Relaxed structures from a DFT study of S on P's site at the Ga core of the 30° Shockley partial in GaP (F-43m)

They can include metastable forms and reference structures, such as a clean host or a free molecule. Learned potentials proposed many of the starting structures, and made any amorphous part.

The defect in the dipole's cell (Ga288P287S, charge +2, net moment 1 μB), relaxed in r2SCAN:
576
Lattice="20.6184 -18.908 0.9328 19.5518 18.908 -0.8187 0 0 15.4207" pbc="T T T"
P 12.014 9.041 -0.344
Ga 27.618 9.831 -0.275
P 16.532 5.896 -0.175
Ga 25.433 6.678 -0.193
P 18.738 9.033 -0.158
P 25.409 9.032 -0.199
Ga 14.257 9.819 -0.23
Ga 20.965 9.815 -0.152
P 14.282 12.193 -0.21
P 21.068 2.743 -0.062
Ga 16.596 3.539 -0.109
Ga 23.28 3.534 -0.086
P 23.22 5.89 -0.141
Ga 18.762 6.674 -0.143
P 20.967 12.175 -0.121
Ga 16.528 12.965 -0.135
Ga 23.189 12.959 -0.146
P 16.589 15.331 -0.054
P 23.21 15.318 -0.076
Ga 18.836 16.132 -0.027
P 12.471 -0.443 0.141
Ga 14.627 0.396 0.054
Ga 21.181 0.386 0.053
Ga 25.83 -2.752 0.24
Ga 12.493 -2.808 0.277
P 28.165 -6.678 0.392
Ga 10.315 -6.057 0.45
P 30.417 -3.462 0.398
Ga 30.402 -5.859 0.487
P 10.346 -3.744 0.456
P 8.069 -6.738 0.57
Ga 5.863 -2.791 0.686
Ga 32.679 -2.742 0.811
P 5.904 -0.414 0.821
Ga 3.758 0.424 0.925
P 39.632 -0.406 1.05
Ga 37.438 0.408 1.112
P 32.89 -0.378 1.179
P 4.059 2.771 1.153
Ga 6.33 3.539 1.218
P 6.384 5.901 1.319
Ga 33.186 3.643 1.442
P 33.207 5.977 1.474
Ga 8.639 6.654 1.501
P 9.212 -0.603 1.615
P 10.985 2.695 1.625
P 30.97 2.924 1.63
Ga 28.753 6.736 1.614
P 28.744 9.078 1.633
Ga 10.892 9.844 1.56
Ga 13.213 3.527 1.734
P 13.161 5.89 1.659
P 26.556 5.909 1.728
Ga 15.398 6.676 1.737
P 15.383 9.041 1.711
Ga 24.297 9.814 1.737
P 17.723 2.747 1.843
P 24.401 2.748 1.846
Ga 26.597 3.554 1.782
P 19.882 5.889 1.794
Ga 22.103 6.673 1.786
P 22.077 9.031 1.773
Ga 17.62 9.818 1.765
P 17.634 12.182 1.796
P 24.293 12.17 1.764
Ga 19.867 12.967 1.816
Ga 24.535 0.392 1.95
Ga 19.944 3.531 1.853
P 19.915 15.33 1.894
Ga 22.145 16.13 1.879
P 15.651 -0.4 2.035
P 22.328 -0.404 1.981
P 28.919 -0.396 1.956
Ga 11.304 0.372 1.995
Ga 17.861 0.392 1.995
Ga 30.965 0.652 2.036
P 18.015 -16.136 2.113
Ga 20.245 -15.337 2.084
P 20.236 -3.542 2.11
Ga 15.778 -2.757 2.134
Ga 22.458 -2.76 2.115
P 20.299 -12.979 2.161
Ga 15.876 -12.165 2.219
Ga 22.533 -12.195 2.174
P 15.872 -9.816 2.243
P 22.552 -9.833 2.203
Ga 24.788 -9.055 2.248
Ga 18.094 -9.036 2.202
P 18.07 -6.681 2.187
P 24.78 -6.69 2.224
Ga 20.293 -5.9 2.174
P 13.573 -3.56 2.222
P 26.978 -3.538 2.209
Ga 13.613 -5.918 2.262
Ga 27.015 -5.906 2.295
Ga 9.19 -2.89 2.307
Ga 29.213 -2.74 2.266
P 29.277 -9.872 2.394
Ga 11.418 -9.068 2.37
P 11.405 -6.722 2.398
P 31.53 -6.678 2.445
Ga 6.956 -5.96 2.511
Ga 33.781 -5.927 2.643
P 6.973 -3.61 2.561
Ga 7.212 0.389 2.629
P 33.835 -3.556 2.717
Ga 36.102 -2.782 2.814
P 2.726 -0.409 2.856
Ga 0.531 0.406 2.91
P 36.322 -0.417 3.014
Ga 34.152 0.406 3.091
P 7.498 2.707 3.134
P 34.26 2.776 3.317
Ga 32.097 6.736 3.425
Ga 9.779 3.44 3.479
P 9.773 5.83 3.46
P 29.859 6.026 3.543
P 12.014 9.037 3.513
Ga 29.851 3.711 3.557
Ga 12.012 6.655 3.562
Ga 14.255 9.82 3.629
Ga 27.63 9.837 3.578
P 14.277 12.192 3.65
P 14.35 2.741 3.704
P 27.708 2.773 3.71
P 16.526 5.89 3.681
P 23.226 5.893 3.712
Ga 18.758 6.671 3.713
Ga 25.438 6.689 3.661
P 18.738 9.033 3.695
P 25.415 9.043 3.655
Ga 20.967 9.818 3.704
P 20.978 12.181 3.732
Ga 16.52 12.965 3.725
Ga 23.203 12.969 3.708
P 21.072 2.744 3.79
Ga 16.586 3.529 3.75
Ga 23.281 3.536 3.768
P 16.573 15.33 3.808
P 23.254 15.334 3.776
Ga 18.815 16.129 3.833
P 19.005 -0.401 3.914
P 25.607 -0.408 3.917
Ga 14.475 0.391 3.933
Ga 21.21 0.389 3.898
Ga 27.781 0.407 3.862
P 21.333 -16.137 4.006
Ga 23.575 -15.34 4.02
Ga 19.115 -2.758 4.029
P 12.231 -0.418 4.039
Ga 16.924 -15.33 4.059
P 16.967 -12.973 4.13
P 23.641 -12.981 4.105
Ga 19.193 -12.186 4.097
P 19.202 -9.828 4.127
Ga 21.431 -9.046 4.127
P 21.412 -6.687 4.11
Ga 16.955 -5.903 4.117
Ga 23.643 -5.91 4.136
P 16.902 -3.547 4.058
P 23.589 -3.55 4.066
Ga 12.44 -2.771 4.137
Ga 25.815 -2.762 4.102
Ga 25.885 -12.205 4.17
P 25.914 -9.837 4.189
Ga 14.761 -9.043 4.183
P 14.739 -6.692 4.174
P 28.166 -6.678 4.248
P 12.546 -9.836 4.266
Ga 28.157 -9.059 4.295
Ga 10.26 -5.899 4.314
Ga 30.406 -5.865 4.34
P 10.221 -3.51 4.326
P 30.432 -3.471 4.253
P 8.061 -6.719 4.426
Ga 5.935 -2.791 4.535
Ga 32.71 -2.764 4.643
P 6.181 -0.424 4.631
Ga 3.936 0.396 4.747
P 39.571 -0.409 4.922
Ga 30.958 0.641 4.943
P 33.009 -0.412 4.997
Ga 37.379 0.408 4.985
P 4.088 2.758 4.998
Ga 6.348 3.528 5.059
P 6.394 5.895 5.163
Ga 33.196 3.629 5.268
P 33.208 5.967 5.33
Ga 8.643 6.654 5.349
P 30.982 2.903 5.43
Ga 10.892 9.846 5.415
P 10.943 2.67 5.505
P 13.149 5.873 5.519
Ga 28.747 6.744 5.496
P 28.741 9.083 5.496
Ga 13.193 3.503 5.599
Ga 26.585 3.56 5.63
P 19.884 5.888 5.647
P 26.55 5.914 5.585
Ga 15.391 6.665 5.593
Ga 22.105 6.671 5.64
P 15.381 9.032 5.566
P 22.076 9.028 5.628
Ga 17.619 9.812 5.62
Ga 24.295 9.809 5.593
P 17.637 12.177 5.647
P 24.288 12.164 5.624
P 17.728 2.747 5.694
P 24.391 2.748 5.704
Ga 19.949 3.531 5.707
Ga 19.87 12.966 5.667
P 19.922 15.33 5.738
Ga 22.151 16.135 5.719
P 15.673 -0.405 5.832
P 29.018 -0.365 5.766
Ga 17.877 0.392 5.816
Ga 24.498 0.391 5.831
Ga 20.231 -15.336 5.943
P 22.302 -0.407 5.852
P 18 -16.137 5.973
P 20.293 -12.978 6.018
Ga 22.527 -12.189 6.03
P 18.066 -6.683 6.048
Ga 20.29 -5.903 6.032
P 13.576 -3.565 6.044
P 20.231 -3.545 5.972
Ga 15.78 -2.762 5.974
Ga 22.451 -2.763 5.975
Ga 11.176 0.362 6.045
Ga 15.874 -12.169 6.073
P 15.87 -9.818 6.103
P 22.55 -9.829 6.058
Ga 24.788 -9.051 6.105
Ga 18.092 -9.039 6.06
P 24.783 -6.686 6.079
Ga 13.617 -5.922 6.103
Ga 27.019 -5.899 6.149
P 26.988 -3.528 6.062
Ga 29.224 -2.715 6.103
P 29.279 -9.872 6.247
Ga 11.418 -9.072 6.195
P 11.407 -6.727 6.19
P 31.529 -6.677 6.303
Ga 6.95 -5.972 6.378
Ga 9.157 -2.888 6.375
Ga 33.776 -5.919 6.503
P 6.949 -3.626 6.454
P 33.823 -3.545 6.589
P 2.756 -0.402 6.647
Ga 36.087 -2.771 6.675
Ga 0.555 0.406 6.716
Ga 7.081 0.407 6.683
P 36.242 -0.402 6.895
Ga 34.044 0.442 7.004
P 7.461 2.735 7.011
P 9.155 -0.597 7.061
P 34.232 2.795 7.183
Ga 9.757 3.46 7.348
P 9.765 5.844 7.318
Ga 32.089 6.736 7.279
Ga 29.868 3.607 7.406
P 29.873 5.957 7.39
Ga 12.009 6.659 7.418
P 12.014 9.04 7.367
Ga 27.618 9.83 7.438
P 16.532 5.896 7.536
Ga 25.433 6.679 7.522
P 25.409 9.032 7.512
Ga 14.258 9.817 7.482
P 14.284 12.19 7.499
P 14.373 2.74 7.557
P 21.068 2.742 7.65
P 27.697 2.78 7.555
Ga 16.597 3.539 7.602
Ga 23.279 3.533 7.629
P 23.22 5.889 7.57
Ga 18.763 6.673 7.568
P 18.738 9.033 7.551
Ga 20.965 9.814 7.559
P 20.967 12.175 7.589
Ga 16.529 12.964 7.575
Ga 23.189 12.959 7.564
P 16.591 15.33 7.65
P 23.21 15.318 7.634
P 25.655 -0.398 7.748
Ga 27.848 0.435 7.666
Ga 18.836 16.132 7.682
P 18.967 -0.4 7.778
Ga 14.628 0.395 7.766
Ga 21.18 0.385 7.764
P 21.339 -16.138 7.851
Ga 16.908 -15.333 7.917
Ga 23.582 -15.343 7.863
P 16.885 -3.542 7.916
P 23.594 -3.546 7.919
Ga 19.102 -2.756 7.886
P 12.472 -0.443 7.852
P 16.962 -12.976 7.986
P 23.644 -12.984 7.951
Ga 19.189 -12.189 7.954
Ga 25.89 -12.214 8.018
P 19.203 -9.83 7.982
P 25.915 -9.843 8.042
Ga 14.749 -9.042 8.039
Ga 21.431 -9.047 7.983
P 14.724 -6.687 8.032
P 21.415 -6.687 7.965
Ga 16.944 -5.901 7.974
Ga 23.645 -5.907 7.991
Ga 12.494 -2.808 7.988
Ga 25.819 -2.753 7.951
P 12.527 -9.821 8.122
Ga 28.157 -9.061 8.149
P 28.165 -6.679 8.103
P 30.42 -3.462 8.106
Ga 10.315 -6.057 8.161
Ga 30.402 -5.857 8.193
P 10.346 -3.744 8.166
P 8.069 -6.738 8.281
Ga 5.863 -2.791 8.396
Ga 32.685 -2.725 8.507
P 5.904 -0.414 8.531
Ga 3.757 0.424 8.634
P 39.623 -0.405 8.759
Ga 37.423 0.404 8.806
P 32.859 -0.368 8.905
P 4.059 2.771 8.863
Ga 6.331 3.54 8.929
P 6.385 5.902 9.029
Ga 33.159 3.617 9.142
P 33.203 5.958 9.186
Ga 8.639 6.655 9.212
P 9.212 -0.603 9.325
P 10.985 2.695 9.336
P 30.954 2.886 9.327
Ga 28.754 6.732 9.33
P 28.744 9.075 9.345
Ga 10.893 9.846 9.27
Ga 13.213 3.527 9.444
P 13.161 5.889 9.37
P 26.557 5.905 9.441
Ga 15.399 6.674 9.448
P 15.384 9.039 9.423
Ga 24.297 9.813 9.449
Ga 26.603 3.548 9.504
P 19.883 5.888 9.505
Ga 22.104 6.672 9.498
P 22.078 9.03 9.484
Ga 17.621 9.817 9.476
P 17.636 12.181 9.505
P 24.293 12.17 9.474
Ga 19.868 12.967 9.526
P 28.891 -0.388 9.619
P 17.724 2.747 9.554
P 24.403 2.747 9.56
Ga 19.946 3.53 9.566
P 19.917 15.33 9.603
Ga 22.146 16.13 9.588
P 15.653 -0.4 9.746
P 22.324 -0.405 9.695
Ga 11.304 0.372 9.705
Ga 17.864 0.392 9.707
Ga 24.53 0.391 9.668
P 18.006 -16.141 9.821
Ga 20.238 -15.341 9.793
P 20.234 -3.544 9.821
Ga 15.779 -2.758 9.845
Ga 22.455 -2.762 9.827
P 20.296 -12.982 9.871
Ga 15.868 -12.173 9.927
Ga 22.53 -12.197 9.884
P 22.55 -9.835 9.913
Ga 18.091 -9.04 9.912
P 18.068 -6.684 9.898
P 24.777 -6.693 9.934
Ga 20.291 -5.902 9.884
P 13.573 -3.56 9.933
P 26.969 -3.541 9.917
Ga 29.191 -2.713 9.945
Ga 30.95 0.623 9.913
P 15.869 -9.822 9.953
Ga 24.786 -9.057 9.958
Ga 13.613 -5.918 9.973
Ga 27.011 -5.906 10.003
Ga 9.189 -2.89 10.018
P 29.278 -9.87 10.104
Ga 11.418 -9.07 10.081
P 11.404 -6.723 10.109
P 31.531 -6.674 10.154
Ga 6.956 -5.961 10.222
P 6.973 -3.61 10.271
Ga 7.212 0.389 10.338
Ga 33.784 -5.932 10.352
P 33.849 -3.551 10.412
Ga 36.12 -2.79 10.523
P 2.725 -0.408 10.565
Ga 0.531 0.407 10.615
P 36.338 -0.427 10.736
Ga 34.177 0.398 10.736
P 7.499 2.707 10.844
P 34.244 2.758 11.032
Ga 32.096 6.732 11.131
Ga 9.78 3.44 11.189
P 9.774 5.831 11.17
P 12.014 9.038 11.223
Ga 29.882 3.698 11.27
P 29.862 6.016 11.257
Ga 12.012 6.656 11.272
Ga 14.256 9.818 11.339
Ga 27.63 9.835 11.289
P 14.35 2.74 11.414
P 27.728 2.759 11.421
P 16.526 5.889 11.392
P 23.228 5.892 11.424
Ga 18.759 6.671 11.424
Ga 25.441 6.686 11.373
P 18.739 9.033 11.406
P 25.415 9.041 11.366
Ga 20.967 9.818 11.414
P 14.279 12.192 11.36
P 20.978 12.181 11.443
Ga 16.525 12.961 11.436
Ga 23.204 12.97 11.418
P 21.075 2.744 11.503
Ga 16.586 3.528 11.461
Ga 23.285 3.534 11.481
P 16.58 15.326 11.52
P 23.255 15.334 11.486
Ga 18.822 16.128 11.544
P 19.009 -0.401 11.628
P 25.615 -0.407 11.633
Ga 14.475 0.39 11.644
Ga 21.214 0.389 11.614
Ga 27.802 0.381 11.566
P 21.332 -16.136 11.714
Ga 23.575 -15.34 11.729
Ga 19.116 -2.758 11.741
P 12.231 -0.419 11.75
Ga 16.913 -15.34 11.766
P 16.962 -12.981 11.838
P 23.642 -12.98 11.814
Ga 19.189 -12.191 11.806
P 19.2 -9.831 11.836
Ga 21.429 -9.048 11.837
P 21.412 -6.688 11.821
Ga 16.955 -5.903 11.827
Ga 23.642 -5.911 11.847
P 23.588 -3.551 11.777
P 16.903 -3.547 11.769
Ga 12.44 -2.771 11.847
Ga 25.814 -2.759 11.812
Ga 25.886 -12.203 11.88
P 25.916 -9.834 11.899
Ga 14.761 -9.045 11.892
P 14.739 -6.693 11.885
P 12.547 -9.839 11.976
Ga 28.16 -9.054 12.005
P 28.17 -6.67 11.956
Ga 10.26 -5.899 12.024
Ga 30.41 -5.855 12.046
P 10.221 -3.51 12.036
P 30.423 -3.445 11.954
P 8.061 -6.72 12.136
Ga 5.935 -2.791 12.245
Ga 32.715 -2.85 12.346
P 6.181 -0.423 12.341
Ga 30.985 0.637 12.396
Ga 3.936 0.397 12.456
P 39.58 -0.409 12.633
Ga 37.397 0.418 12.695
P 4.089 2.759 12.708
S 33.099 -0.419 12.76
Ga 6.348 3.529 12.769
P 6.394 5.896 12.873
Ga 33.182 3.632 12.977
P 33.212 5.969 13.039
Ga 8.644 6.655 13.059
Ga 10.893 9.848 13.124
P 10.943 2.67 13.215
P 31.001 2.861 13.152
P 13.149 5.873 13.229
Ga 28.75 6.741 13.204
P 28.743 9.081 13.207
Ga 13.193 3.503 13.309
Ga 26.601 3.551 13.333
P 26.555 5.908 13.296
Ga 15.391 6.664 13.303
Ga 22.105 6.671 13.349
P 15.381 9.032 13.277
P 22.076 9.029 13.338
Ga 17.619 9.811 13.33
Ga 24.295 9.81 13.303
P 24.288 12.164 13.335
P 17.728 2.747 13.405
P 24.401 2.748 13.417
Ga 19.948 3.531 13.417
P 19.884 5.889 13.358
P 17.638 12.176 13.359
Ga 19.871 12.966 13.378
Ga 22.153 16.135 13.43
P 15.673 -0.405 13.543
P 29.093 -0.349 13.473
Ga 17.876 0.392 13.527
Ga 24.517 0.391 13.548
P 19.924 15.329 13.45
P 22.315 -0.405 13.568
P 18.003 -16.131 13.681
Ga 20.236 -15.333 13.651
P 20.295 -12.976 13.727
Ga 22.529 -12.187 13.74
Ga 20.291 -5.901 13.743
P 20.234 -3.543 13.683
Ga 15.78 -2.762 13.684
Ga 22.455 -2.762 13.686
Ga 15.877 -12.168 13.781
P 15.872 -9.817 13.813
P 22.552 -9.827 13.768
Ga 18.094 -9.038 13.77
Ga 24.789 -9.049 13.815
P 18.068 -6.682 13.758
P 24.786 -6.683 13.789
Ga 13.617 -5.922 13.812
P 13.576 -3.565 13.754
P 26.995 -3.524 13.769
Ga 29.225 -2.692 13.817
Ga 11.175 0.362 13.755
Ga 11.418 -9.072 13.902
P 11.407 -6.727 13.9
Ga 27.023 -5.894 13.859
P 29.28 -9.869 13.957
P 31.527 -6.671 14.012
Ga 6.95 -5.972 14.088
Ga 9.157 -2.888 14.085
Ga 33.777 -5.923 14.212
P 6.949 -3.625 14.164
P 33.828 -3.536 14.307
Ga 36.099 -2.775 14.386
P 2.76 -0.401 14.357
Ga 0.561 0.408 14.428
Ga 7.081 0.407 14.393
P 36.274 -0.405 14.607
P 7.461 2.735 14.721
P 9.154 -0.597 14.772
Ga 34.125 0.485 14.79
P 34.246 2.825 14.893
P 9.765 5.844 15.028
Ga 32.091 6.742 14.984
Ga 9.756 3.46 15.058
Ga 29.883 3.605 15.095
P 29.879 5.956 15.101
Ga 12.009 6.659 15.127
P 14.372 2.74 15.267
P 27.712 2.779 15.269
Ga 27.9 0.436 15.363
P 18.968 -0.399 15.488
P 25.693 -0.395 15.466
P 21.342 -16.137 15.561
Ga 16.929 -15.321 15.63
Ga 23.585 -15.342 15.573
P 16.886 -3.541 15.626
P 23.602 -3.542 15.63
Ga 19.103 -2.755 15.596
P 16.968 -12.967 15.697
P 23.645 -12.982 15.661
Ga 19.195 -12.184 15.665
Ga 25.891 -12.213 15.728
P 19.206 -9.826 15.693
Ga 14.751 -9.04 15.748
Ga 21.435 -9.043 15.693
P 14.725 -6.686 15.742
P 21.419 -6.683 15.676
Ga 16.945 -5.899 15.684
Ga 23.65 -5.904 15.701
P 12.528 -9.816 15.831
P 25.916 -9.842 15.752
Ga 28.158 -9.061 15.86
